DFT results

We ran r²SCAN on an In atom (bonded to 5 O; to 6 O without the defect; 2.52 Å from the defect) at interstitial H (charge +1; as a hydroxyl; nearest metals Zn at 2.3 Å, In at 2.5 Å, Zn at 2.6 Å, In at 2.7 Å and Zn at 3.2 Å) in amorphous mixed oxide of indium, gallium and zinc in the atomic proportions 1:1:2 (remark: not checked against measurements; a learned potential made the glass; without the cell's charged background, about 0.2 eV higher per unit of positive charge; with the core hole its sign may differ) and found that its In 1s BE shift (initial state only) vs. mean In BE of the defect-free film is 0.28 eV and its In 1s binding energy shift without final-state effects, relative to the same atom in the absence of the defect is 0.44 eV. We ran r2SCAN+rVV10 on the reaction PH3(g) + H* → PH2* + H2(g) (exchange with a surface group; the two bonds swap partners) at a surface Si atom on hydrogen-terminated Si(001)-2×1 surface, in-plane strain −1.5% (positive = tensile) (2.29 nm² cell) and found that its P-Si internuclear distance across the new bond in the optimized product structure is 2.27 Å. When the decomposition of surface-bound COOH to surface-bound COH and oxygen adatom on Mo(110) is calculated with harmonic transition-state theory on optB88-vdW//rev-vdW-DF2 (remark: the same calculation in rev-vdW-DF2 missed its lab check on barriers), the decadic logarithm of the forward rate coefficient in s⁻¹ at 200 °C is 10.4, the decadic logarithm of the forward rate coefficient in s⁻¹ at 300 °C is 10.9, the decadic logarithm of the forward rate coefficient in s⁻¹ at 400 °C is 11.3 and the log10 of the reverse reaction rate per site in s⁻¹ at unit coverages and 300 °C is -2.9. We ran transition-state theory on optB88-vdW//r2SCAN+rVV10 (no better than guessing on published processes) on the initial uptake of HfI4 after the inhibitor acetic acid (100 Pa; a layer with a one-molecule gap in each cell wherever it stays) on bare W(110) versus amorphous SiO2 with 4.1 OH per nm² (precursor at 10 Pa) (remark: r2SCAN+rVV10 missed its lab check on sticking probabilities; first steps on ideal surfaces, not a film's selectivity; one patch of a glass that a learned potential made; the limits are for a further step that takes 1 s or no time; the reference surface relaxed to a lower form; the slab has a lower form; this approach missed its lab check on selectivity; uptake on SiO2 may be too high; uptake on W(110) is rough) and found that its lower limit of log10 of the uptake-rate ratio W(110)/SiO2 at 150 °C is -30.3 and its maximum log10 ratio of uptake rates, W(110) over SiO2, at 150 °C (upper bound) is -18.9. When InGaZnO4:Si (R3m, 11.1% substitution on the In site, [Si] = 1.4×10²¹ cm⁻³) (crystal with Ga and Zn in separate layers, periodic array of neutral dopants, at the undoped r2SCAN lattice, no spin-orbit coupling) is calculated with HSE06 on r2SCAN geometries (remark: not checked against measurements), the VBM shift upon doping, with host-core alignment is 0.030 eV, the Bloch character retained by the valence band edge is 95 %, the projection of the VBM state onto Si is 0.0 %, the ΔE_C on doping (host-core aligned) is -0.246 eV, the CBM spectral weight is 97 % and the CBM weight on Si is 1.7 %. When an O atom (bonded to 1 Al at 1.75 Å and 2 Hf at 2.01 to 2.56 Å; 3.1 Å from the defect's centre; 1.3 Å into the amorphous Al2O3 from the interface) at an O vacancy (charge 0; 0.5 Å into the amorphous Al2O3 from the interface) in a stack of a-HfO2-coated a-Al2O3 is calculated with PBEsol ΔSCF on HSE06 geometries (remark: atoms' shifts narrowly missed their lab check; one small model of the interface), the defect-induced shift in the O 1s binding energy of the same atom is -0.22 eV, the initial-state O 1s binding energy shift relative to the same atom in the defect-free structure is -0.16 eV and the final-state contribution to the O 1s core-level shift relative to the same atom without the defect is -0.06 eV. When the reaction Ge-H* + Hf(NMe2)4 → Ge-NMe2* + HfH(NMe2)3 (ligand's swap with surface hydrogen) on Ge(100)-(2×1), with one H on each dimer atom (1.28 nm² cell) is calculated with RPBE//r2SCAN+rVV10 (remark: not checked against measurements), the adsorption energy before reaction, E(adsorbed) − E(separated) is 0.53 eV, the reaction energy ΔE, separated reactants → separated products is 1.10 eV, the reaction energy at the most stable site found, from separated reactants to separated products is 1.08 eV, the pre-desorption reaction energy, from separated reactants to adsorbed products is 2.23 eV and the E_des (product) is -1.14 eV. When the surface reaction Al(N(CH3)2)2Br(ads) → Al(N(CH3)2)2(ads) + Br(ads) on Al3Ti(110) with Al termination is calculated with RPBE//rev-vdW-DF2 (remark: this method puts whole depositions too far uphill), the energy of reaction with all species adsorbed separately is 0.04 eV. We ran r2SCAN+rVV10 on the Ruddlesden–Popper (RP) compound Sr4Ti3O10 ((001) film at +2% biaxial strain, space group Aea2, the ideal Ruddlesden-Popper cell's axes a ≤ b) (remark: not checked against measurements) and found that its a-axis length is 3.971 Å, its unit cell parameter b is 3.971 Å, its lattice parameter c is 27.714 Å, its volume per formula unit is 218.53 Å3 and its average cation–anion–cation bond angle between linked octahedra is 174.1 °. When F trapped at a vacancy of Hf in HfN (#225) is calculated with r2SCAN+rVV10 on rescaled r2SCAN geometries (remark: not checked against measurements), the log10 of the vacancy concentration per host atom required to trap 50% of the F at 100 °C is -22.5, the log10 of the vacancy concentration per host atom required to trap 50% of the F at 400 °C is -13.0 and the log10 of the vacancy concentration per host atom required to trap 50% of the F at 800 °C is -8.6. When P trapped at a vacancy of Al in AlRu (#221) (P next to 8 Ru and 6 Al, including the vacancy's formation, P taken from PH3 with release of H2, removed Al referred to the pure element) is calculated with r2SCAN+rVV10 on rescaled r2SCAN geometries (remark: not checked against measurements), the heat of solution without zero-point correction is -0.37 eV and the impurity solution energy after r2SCAN zero-point correction is -0.57 eV. When a 3-atom Ni cluster on bare W-terminated WC(0001) (unreacted with the surface) is calculated with RPBE (remark: the same calculation in r2SCAN+rVV10 missed its lab check), the energy of the heaped or upright form less the flat-lying form is 2.19 eV.